Ti2FeNiPd2Al2 (space group P-4m2, tetragonal); DFT-r2SCAN; Bader partial charge averaged over Ti sites 1.43 e; Bader partial charge averaged over Fe sites -0.90 e; Bader partial charge averaged over Ni sites -1.09 e; Bader partial charge averaged over Pd sites -1.90 e; Bader partial charge averaged over Al sites 1.47 e
cesium manganese chromium oxide (CsMnCr2O8) (space group P-1, triclinic); r2SCAN+U; minimum chromium–oxygen bond distance d_min 1.60 angstrom; minimum manganese–oxygen bond distance d_min 1.90 angstrom; minimum cesium–oxygen bond distance d_min 3.14 angstrom
beryllium tin nitride (BeSnN2) (space group Pna21, orthorhombic); r2SCAN shifted to the HSE06 gap; calculated optical absorption onset relative to E_g 0.07 eV; E_onset (direct absorption, α = 10/μm) 3.46 eV; 589 nm absorption coefficient due to k-conserving transitions 0.00 per μm; photovoltaic efficiency limit of a 0.5 μm film from direct optical transitions 10.2 %
HfCoRhSn intermetallic (space group F-43m, cubic); DFT-r2SCAN; ε″ (interband, 0.5 eV) 0.02; ε″ (interband, 0.75 eV) 3.0; ε″ (interband, 1 eV) 11; ε″ (interband, 1.25 eV) 9.7; ε″ (interband, 1.5 eV) 15; ε″ (interband, 2 eV) 20